formula	space group	method	distance to the convex hull [meV/atom]	volumetric mass density [g/cc]
AgNi2RuO6	R3	r2SCAN+U	54	6.58